Compound & Space group & System & Method & Remark & M_tot per cell [μB] & Maximum spin magnetic moment on a single atom [μB] \\
\hline
Ga₃NAs₂ & Pmm2 & neutral vacant As site (Va_As) (site 1 of 3), 24-atom cell & hybrid DFT (HSE06) & doubtful & 0.000 & 0.000 \\
In2S3 & P1 & Sb substituting for S (site 2 of 3), 1 in 21 & r2SCAN+D3(BJ) & - & 1 & 0.244 \\